Simulation summary

Rh + Ba system (two neutral atoms in free space), lowest unrestricted SCF solution located by scalar-relativistic Hartree-Fock (remark: unlike r2SCAN's) → net number of unpaired spins at a separation of 0.6 Å 5
bare Cu(111), reaction iPrOH → OiPr* + H* (by O-H scission; iPrOH = isopropanol), 0.88 nm² cell, gas at 10 Pa by transition-state theory on rev-vdW-DF2//r²SCAN+rVV10 (remark: this method missed its lab check on sticking probabilities) → Arrhenius activation energy of the reaction from the adsorbed state at 250 °C 0.93 eV, base-10 logarithm of the unimolecular rate constant from the adsorbed state in s⁻¹ at 250 °C 3.9, log10 of the rate constant of the reverse reaction in s⁻¹ at 250 °C 3.9, log10 of the reactive sticking coefficient at 250 °C -8.2